Relaxed structures from a DFT study of the aqueous oxidation of the Si-H bond of Si(OH)3-H by H2O2 with HCl; 3 further explicit waters, its parts already together, multistep oxidation

They can include metastable forms and fragments. Learned potentials proposed many of the starting structures.

The reactants' complex (1 Cl, 13 H, 8 O and 1 Si atoms, singlet), relaxed in B3LYP-D4 in a continuum of water:
23
pbc="F F F"
O 0.668 2.522 -0.827
Si -0.765 1.775 -1.037
O -1.556 1.435 0.368
O -0.476 0.333 -1.815
H -1.63 2.65 -1.835
O -2.112 -1.583 -0.73
O -3.038 -0.937 0.165
Cl 0.171 0.339 2.678
O 1.59 -1.035 -0.899
O 2.411 0.891 0.595
O 0.047 -2.145 0.834
H 3.322 1.054 0.887
H -1.021 1.123 1.147
H -1.137 -0.379 -1.615
H -1.402 -1.919 -0.12
H -2.638 -0.041 0.282
H 1.391 2.052 -0.349
H 0.878 -0.517 -1.393
H 1.057 -1.595 -0.225
H 2.071 -0.331 -0.333
H 1.864 0.752 1.409
H 0.244 -2.991 1.268
H 0.06 -1.451 1.544

The products' complex (1 Cl, 13 H, 8 O and 1 Si atoms, singlet), relaxed in B3LYP-D4 in a continuum of water:
23
pbc="F F F"
O -1.417 -3.16 0.651
Si -0.42 -1.915 0.285
O -0.987 -1.38 -1.147
O 1.111 -2.475 0.236
H -1.167 -0.042 1.323
O -0.466 -0.727 1.424
O 0.047 2.262 -0.251
Cl 3.207 -0.447 -0.865
O 0.608 0.621 -2.176
O -2.18 1.364 0.835
O 1.628 1.119 1.352
H -2.907 1.146 0.228
H -0.48 -0.67 -1.606
H 1.823 -1.865 -0.08
H 0.993 0.404 1.587
H -0.857 1.994 0.108
H -1.334 -3.585 1.517
H 0.655 0.872 -3.113
H 0.207 1.708 -1.089
H 1.514 0.308 -1.92
H -2.576 1.919 1.527
H 2.258 0.676 0.734
H 0.738 1.875 0.439

An intermediate (1 Cl, 13 H, 8 O and 1 Si atoms, singlet), relaxed in B3LYP-D4 in a continuum of water:
23
pbc="F F F"
O -0.965 0.996 0.476
Si -0.451 1.142 -1.363
O -1.794 0.208 -1.663
O 0.948 0.266 -0.988
H -0.464 2.599 -1.135
O -0.015 1.505 -3.029
O 0.132 0.303 -3.845
Cl 0.764 2.34 2.609
O -1.492 -1.448 1.43
O 2.102 0.026 1.288
O 1.032 -1.999 2.361
H -1.171 0.087 0.842
H -1.907 -0.033 -2.595
H -0.429 0.516 -4.611
H -1.807 -2.03 0.718
H 1.359 -2.84 2.004
H 1.668 0.097 0.361
H -0.433 1.487 1.164
H -2.202 -1.453 2.094
H 1.745 0.82 1.81
H 1.706 -0.829 1.735
H 0.095 -1.923 2.056
H 1.577 0.165 -1.72

An intermediate (1 Cl, 13 H, 8 O and 1 Si atoms, singlet), relaxed in B3LYP-D4 in a continuum of water:
23
pbc="F F F"
O -0.523 1.339 0.455
Si 0.291 0.649 1.899
O 0.023 2.117 2.686
O 1.725 0.448 1.004
H 0.804 -0.066 3.136
O -0.823 -0.694 1.889
O -1.834 -0.798 0.834
Cl -2.164 -0.554 -3.245
O 0.039 1.037 -1.954
O -0.783 -2.105 -1.106
O 1.549 -0.98 -1.252
H -0.218 1.194 -0.929
H 0.288 2.103 3.617
H -1.2 -1.656 -0.277
H -0.749 0.601 -2.413
H -1.782 0.109 0.436
H 2.433 0.063 1.543
H -0.847 2.24 0.602
H 0.743 0.321 -1.91
H -1.267 -1.68 -1.893
H 0.181 -1.774 -1.158
H 1.749 -0.529 -0.385
H 2.367 -1.385 -1.579

An intermediate (1 Cl, 13 H, 8 O and 1 Si atoms, singlet), relaxed in B3LYP-D4 in a continuum of water:
23
pbc="F F F"
O 0.582 1.762 2.547
Si -0.051 0.794 1.264
O -1.252 1.874 0.764
O 1.43 0.856 0.423
H -0.434 -0.368 2.117
O -0.65 -0.408 -0.019
O -0.609 0.14 -1.372
Cl 0.677 -1.598 -3.297
O -2.772 1.255 -1.374
O 0.808 -2.803 0.36
O 2.373 -1.168 -0.809
H 0.036 1.774 3.346
H -1.228 2.729 1.22
H 2.106 1.405 0.85
H 0.102 -2.122 0.278
H -1.614 0.519 -1.537
H -0.277 -0.587 -2.027
H -3.541 0.691 -1.188
H -2.488 1.634 -0.502
H 0.927 -2.936 1.315
H 1.899 -1.913 -0.277
H 1.949 -1.231 -1.719
H 2.026 -0.296 -0.363
